DFT results

Formula  System  Theory  Remark  Iridium 4f7/2 electron binding energy below the Fermi level after calibration against a single experimental peak [eV]  Ir 4f7/2 binding energy shift relative to the substrate peak [eV]
O-covered Ir(111) (0.25 ML, fcc sites, 2×2)  surface Ir atom (bonded to 9 Ir, and to F of the adsorbate; 1.2 Å below the adsorbate-free surface's top heavy atom; one of 2 alike) beside reacted SF4 (split into F2OS (with O from the slab, on Ir) and 2 × F (on Ir)), coverage 0.98 per nm²  RPBE ΔSCF on r²SCAN+rVV10 geometries  its lab check passed, but had no case like this; other products may be lower  60.83  0.02